DFT results

Within HSE06, a S-for-As substitution complexed with the Ga vacancy (S_{As}–V_{Ga}) in GaAs (charge -1, spin 1/2, about Cs symmetry, nucleus: S with 3 Ga at 2.37 Å, part of the defect, 3.93 Å from the atom with the most spin) (remark: the isotropic part lacks core polarization) is found to have a smallest-magnitude principal value of the ³³S hyperfine tensor of 0.04 MHz, a ³³S principal hyperfine coupling constant of intermediate magnitude of -0.84 MHz and a ³³S A-tensor eigenvalue with the largest absolute value of -0.98 MHz.